Simulation summary

crystal; case; method; shortest bond length from Ga to the ligand's amine N [Å]; longest bond length from Ga to the ligand's amine N [Å]; bond length from Ga to water [Å]
[Ga(C2H8N2)2(H2O)2]³⁺(aq); "octahedral, singlet, ligand bound by 4 amine N; ligand, in any protonation state: ethylenediamine"; B3LYP-D4/C-PCM with no outer waters; 2.057; 2.075; 2.095